First-principles data

[r²SCAN+rVV10] Ti(101̄1)/MnGa(001) interface: smallest cross-interface atomic separation = 2.73 Å
[DFT-r2SCAN] Yb₃Ge₅/ZnO(0001) metal-semiconductor junction: areal energy density of the interface = -2.99 J/m2